{"formula": "Ac4 Ge2 Hg1 Li1", "sg": "R-3m, no. 166", "case": "+3% uniaxial strain along [0001]", "xc": "PET-MAD-S 1.6 (machine-learned potential)", "E_strained − E_unstrained [meV/atom]": 3.270, "σ (uniaxial, tension positive) [GPa]": 0.391}
{"formula": "Ge1 Sc2 Te4", "case": "2D slab, +2.4% uniaxial strain along a shortest lattice vector", "xc": "DFT (PBEsol)", "mean nearest-neighbor separation [Å]": 2.861, "separation of the outermost nuclei along the surface normal [Å]": 10.19, "shortest Te nearest-neighbour distance [Å]": 2.810, "d_max from Te to its first coordination shell [Å]": 3.055, "lateral strain ε_lat (in-plane) [%]": -0.524}